First-principles data

BaAlGeH [P3m1, trigonal] (uniaxial strain ε = -1.6% along [0001]) was studied in PBE0@PBE (remark: doubtful: the step to a band edge, which was taken from another method's bands, may not hold here), where its computed band gap Eg equals 1.60 eV.
YGa2 [P6/mmm, hexagonal] (under biaxial strain of +1.2% in the (0001) plane) was studied in AM05, where its average DOS within approximately ±0.2 eV of the Fermi level equals 0.483 states/eV per atom, its avg. Fermi velocity vF equals 5.765 10⁵ m/s and its average in-plane normal stress (+ tensile, − compressive) equals 1.796 GPa.
Within PBE, TiAg [P4/nmm, tetragonal] (constrained to the TiCd lattice) is found to have an average DOS within approximately ±0.2 eV of the Fermi level of 0.849 states/eV per atom.
Within RPBE, rock salt TiN [Fm-3m, cubic] (external pressure of 1.5 GPa) is found to have an average DOS within approximately ±0.2 eV of the Fermi level of 0.441 states/eV per atom, an avg. Fermi velocity vF of 6.794 10⁵ m/s, an orientationally averaged unscreened plasma frequency of 7.530 eV and an orientation-averaged ρλ product of 6.120 10⁻¹⁶ Ω m². Experiment gives TiN (Fm-3m) at ambient pressure a plasma energy of 7 eV.